Ru(0001) slab with an ordered (2×2) overlayer of O adatoms in threefold hcp positions (¼ monolayer), surface Ru atom (bonded to 9 Ru; 1.2 Å below the surface's top heavy atom; one of 4 alike)
functional: r2SCAN ΔSCF on r2SCAN+rVV10 geometries
Ru 3d5/2 XPS peak position on a Fermi-referenced binding-energy scale calibrated with one measured line: 279.49 eV
binding energy offset of the ruthenium 3d5/2 photoemission peak from the substrate's own peak: -0.51 eV
initial-state contribution to the substrate-referenced ruthenium 3d5/2 binding-energy shift: -0.44 eV
final-state contribution to the Ru 3d5/2 core-level shift relative to the substrate peak: -0.07 eV